DFT results

Task: estimate the DFT-r2SCAN result for tetragonal ScZrAg2 [P4mm].
Answer: mean Bader basin volume (Sc) 12.8 Å³, mean Bader basin volume (Zr) 22.8 Å³ and mean Bader basin volume (Ag) 22.1 Å³